Computed values

HSE run on ScAl₇N₈ in Cm, vanadium incorporated on the Sc sublattice, an ordered alloy finished: closest vanadium–nitrogen distance, charge state +2 = 1.80 Å, off-centre displacement of the V atom at charge +2 = 0.04 Å, closest vanadium–nitrogen distance, charge state +1 = 1.86 Å, off-centre displacement of the V atom at charge +1 = 0.02 Å, closest vanadium–nitrogen distance, charge state 0 = 1.95 Å, off-centre displacement of the V atom at charge 0 = 0.00 Å